DFT results

Co2UGe2 (#123) was studied in PBEsol (remark: doubtful), where its calculated density equals 11.00 g/cc, its a equals 3.990 Å and its lattice parameter c equals 9.506 Å. Within evGW0@r2SCAN, In3La3Se2S4 (#1) (in the Y3In3Se2S4 lattice) is found to have a calculated energy band gap of 1.17 eV.